First-principles data

LDA predicts that an isolated sheet of ZrSeTe (using the MoSeTe cell parameters) has a work function of 4.88 eV.
HSE06 gives a sheet of GaSbSe3 (remark: doubtful: this k-mesh is coarse for a metal) a work function of 5.48 eV.
PBEsol+SOC predicts that an isolated sheet of TiWS2Se2 (remark: doubtful) has a work function of 5.25 eV.
PBE gives a sheet of TaRe2S5Se (remark: doubtful) a work function of 4.56 eV.
PBEsol gives an isolated sheet of Ga2Se2Te (remark: doubtful) a work function of 5.01 eV.
HSEsol predicts that an isolated sheet of HfSnSe4 (in-plane ε_xx = ε_yy = -0.5%) has a work function of 6.21 eV.
PBE predicts that an isolated sheet of NbWS2Se2 (-1% uniaxial strain along the shortest lattice vector) (remark: doubtful) has a work function of 5.33 eV.
PBEsol gives an isolated sheet of VNi3Te8 (remark: not the ground state) a work function of 4.54 eV.